compound, space group, system, method, remark, result, experiment
m-HfO2, -, "biaxial ε_∥ = -0.75%, (001) plane", DFT (r2SCAN), -, "mean in-plane stress, positive in tension -3.403 GPa", -
YRu2Si2, I4/mmm, -, DFT (r2SCAN), -, lowest optical phonon at the zone centre (negative if imaginary) 139.7 cm⁻¹, -
ordered Sn0.5Si0.5C, "P3m1, trigonal", -, DFT (PBEsol), without LO-TO splitting, top optical phonon 840 cm⁻¹, -
FePt, "R-3m, rhombohedral", -, MS2, -, calculated band gap 0.00 eV, "FePt (P4/mmm): band gap 0 eV (metallic, no gap)"
MgCd2ZnTe4, "Cm, monoclinic", uniaxially strained by -1% along [001], DFT (PBE), -, "hole mass (harmonic mean over directions) 0.219 m_e; energy relative to the unstrained cell 0.490 meV/atom; uniaxial stress, positive in tension -0.408 GPa", -
rock-salt NiO, -, -, DFT (PBE), -, density of states within about 0.2 eV of the Fermi level 0.559 states/eV per atom; mean Fermi velocity 2.874 10⁵ m/s; spin polarisation near the Fermi level 8.54 %; largest spin moment on one atom 1.453 μB, "ordered moment 2 μB (for Ni, bulk)"
Sr3Ir2S7, C2/m, -, PET-OMat-S (machine-learned potential), without LO-TO splitting, top optical phonon 377 cm⁻¹, -
Ba3HfTi2O9, "Pmm2, orthorhombic", uniaxially strained by -1.6% along [010], SevenNet-0 (machine-learned potential), -, volume 13.9 Å³ per atom, -
Ba3B2N4, P212121, +2.4% biaxial strain in the (001) plane, DFT (PBEsol), doubtful, mean electron mass 2.51 electron masses, -
rock-salt LuBi, Fm-3m, -, DFT (r2SCAN), -, volume 29.8 Å³ per atom, -
Ag5HgSbO6, P-31c, -2.4% biaxial strain in the (11-20) plane, DFT (PBE), -, strain normal to the (11-20) plane 3.293 %, -
SnSi2, "I41/amd, tetragonal", -, optB88-vdW, -, energy of formation 0.39 eV per atom, -
RbLaMnO3, "C2/m, monoclinic", -, PBE+U, -, volume 17.8 Å³ per atom, -
TaNiAl2, "I-4m2, tetragonal", uniaxially strained by +3% along [110], DFT-LDA, doubtful, "uniaxial stress, positive in tension 6.743 GPa", -
ordered ReS1.5Se0.5, "P-3m1, trigonal", -, PBE+D3(BJ), -, volume 17.3 Å³ per atom, -
HfZr2TiN4, C2/m, -1% uniaxial strain along [001], SCAN, -, density of states within about 0.2 eV of the Fermi level 0.359 states/eV per atom, -